Calculated properties

Within a mean-field microkinetic model on optB88-vdW//rev-vdW-DF2 (worse than guessing on published processes), Cu thermal ALD on Cu(111) with alternating [Cu(iPr-amd)]2 and (CH3)2NNH2 pulses, [Cu(iPr-amd)]2 first (doses: 10 Pa for 2 s then 100 Pa for 10 s, with 5 s purges, iPr-amd: N,N'-diisopropylacetamidinate) (remark: this model missed its lab check; the precursor already loosens a ligand as it lands; the model has no sink for the precursor's carbon, so any that stays limits growth; unlimited, CVD-like growth from an endless supply of gas) is found to have a net Cu growth per cycle at 100 °C of 12 atoms/nm², a net Cu growth per cycle at 200 °C of 370 atoms/nm² and a net Cu growth per cycle at 300 °C of 5200 atoms/nm².